When rhombohedral ordered Ga₀.₂Al₀.₈As₀.₂Sb₀.₈ (R3m, rhombohedral) is calculated with GGA-PBEsol, the calculated band gap is 0.00 eV.
We ran OFR2 on hexagonal yttrium gallium germanide YGaGe (P6₃/mmc, hexagonal) (in the unit cell of YSiGe) and found that its calculated band gap is 0.00 eV.
When Hg4SnTe4Se (Cm) is calculated with r²SCAN, the calculated band gap is 0.47 eV.
When hexagonal MnFe intermetallic (P6̄m2, hexagonal) (56% unlike-species pairs, P6̄m2 ordering) is calculated with HISS, the calculated band gap is 0.00 eV.
We ran HSEsol+SOC on orthorhombic cesium indium mercury selenide CsInHgSe₂ (Cmme, orthorhombic) (remark: doubtful: the gap is so narrow that the bands may be crossed or inverted) and found that its calculated band gap is 0.08 eV.
When rhombohedral chromium zinc oxide Cr₃Zn₃O₈ (R3̄m, rhombohedral) is calculated with HSE, the calculated band gap is 0.00 eV.
We ran HSE on tetragonal Ba₂NiPtRu₂Ge₄ (P4̄m2, tetragonal) and found that its calculated band gap is 0.00 eV.
We ran mBEEF on trigonal titanium tungsten niobium carbide TiWNbC₃ (P3m1, trigonal) and found that its calculated band gap is 0.00 eV.
When orthorhombic copper magnesium germanide Cu₆MgGe (Cmmm, orthorhombic) (Cmmm atomic arrangement) is calculated with DFT-LDA, the calculated band gap is 0.00 eV.
When triclinic MnFeCo₃Ni₂Pd (P1̄, triclinic) is calculated with r²SCAN, the calculated band gap is 0.00 eV.
When hexagonal La₂Cu₂PbSn intermetallic (P6̄m2, hexagonal) (+1.6% biaxial strain parallel to (0001)) is calculated with DFT-LDA, the calculated band gap is 0.00 eV.
We ran TM on monoclinic platinum gold oxide PtAuO₂ (P2/m, monoclinic) (-3% [001] uniaxial strain) and found that its calculated band gap is 0.00 eV.